Calculations on YZrNbB6(11-26) [P6mm, hexagonal] with r2SCAN yield a surface energy of 2.7 J m-2.
With r2SCAN+rVV10, we obtain for the (0001) surface of 1T-NbS2 [P-3m1] a surface energy of 0.2 J m-2.
Calculations on ordered AlSb0.25As0.75(331) [P-43m, cubic] with r2SCAN+rVV10 yield a surface energy of 1.1 J m-2.
Calculations on the (001) surface of AlSb(BO3)2 [C2] with r2SCAN+rVV10 yield a surface energy of 1.1 J m-2.